Formula & Symmetry & System & Functional & Result \\
\hline
2H-MoSSe & - & neutral native S interstitial, (0001)-oriented, in-plane biaxial strain of +1.5%, supercell size 24 atoms & LDA & calculated HOMO-LUMO energy gap ΔEHL 0.047 eV \\
tantalum vanadium carbide Ta2VC3 & I4/mmm & - & r2SCAN & density of electronic states g(E) within roughly 0.4 eV on either side of the Fermi level 0.400 states/eV per atom \\
Th-Rh compound ThRh2 & P63/mmc & (10-10) facet, 16.2 Å thick & r2SCAN & E_vac − EF 3.3 eV \\
indium iodide InI & Cmcm & (010) facet, 18.7 Å thick & PBEsol & surface energy per unit area 0.1 J/m^2 \\